Simulation summary

Ca2AgSn (space group P4/mmm) was studied in DFT-HSE06 (remark: doubtful: it includes the strain energy of another functional's geometry), where its formation energy equals -0.46 eV/atom. SnPt2Se6 (space group P-3m1) ((0001) biaxial strain, ε = +1.5%) was studied in r²SCAN+D3(BJ), where its lattice parameter a equals 3.813 Å, its c-axis length equals 16.36 Å, its volumetric mass density equals 7.923 g/cm^3, its nearest-neighbor distance averaged over all atoms equals 2.591 Å, its shortest Se–neighbor distance in the first coordination shell equals 2.529 Å and its distance from selenium to the furthest atom in its first coordination sphere equals 2.710 Å. Within DFT-PBEsol, ordered Sc0.25Ga0.25Al0.5N (space group R3m) ((0001) biaxial strain, ε = +1.5%) is found to have a mean atomic volume of 11.9 Å3/atom. Mo3W2Al (space group P4/mmm) was studied in DFT-r2SCAN, where its e-ph resistivity at 300 K (I ∥ ab) equals 51.17 micro-ohm cm, its phonon-limited electrical resistivity ρc at 300 K equals 123.4 micro-ohm cm, its λep equals 0.927 and its electron mean free path at 300 K equals 2.226 nm. TaWSi2As2 (space group P4mm) was studied in PET-OMAD-S (machine-learned potential), where its stiffness matrix element C44 equals 99.50 GPa, its ν_VRH equals 0.277, its polycrystalline longitudinal elastic wave velocity vl equals 5.274 km/s, its transverse sound velocity vt of the polycrystalline aggregate equals 2.930 km/s and its θD from elastic constants equals 390.0 K. Within DFT-r2SCAN, SrPd2GeP (space group I4mm) is found to have a lattice parameter a of 4.325 Å, a c-axis length of 9.995 Å, a volumetric mass density of 7.177 g/cm^3 and a nearest-neighbor distance averaged over all atoms of 2.621 Å. TiPtRhZn (space group I-4m2) was studied in MACE-MPA-0 (machine-learned potential), where its lowest ω_opt(Γ) (< 0 if imaginary) equals 114.2 cm⁻¹. zinc-blende indium phosphide (ε_[110] = +0.8%, uniaxial) was studied in DFT-r2SCAN, where its E(ε) − E(0) equals 0.471 meV/atom and its longitudinal stress in uniaxial tension (+) or compression (−) equals 0.730 GPa. Within HISS, In4PNSb2 (space group Amm2) is found to have a mean atomic volume of 26.4 Å3/atom. Ta2NbRu (space group P4/mmm) ((100) biaxial strain, ε = -1.5%) was studied in DFT-HSE06, where its calculated energy band gap equals 0.00 eV. Li2ZrGeN2O2 (space group Pmm2) was studied in sX-LDA (remark: doubtful: it includes the strain energy of another functional's geometry), where its energy of mixing ΔE_mix (reference states: LiGeNO and LiZrNO, both in space group Pmmn) equals 134.9 meV/atom. Within optB88-vdW, CoNiAl2 (space group Cm) is found to have a density of states within about 0.2 eV of the Fermi energy of 0.569 states/eV per atom and a mean Fermi velocity ⟨vF⟩ of 3.223 10⁵ m/s.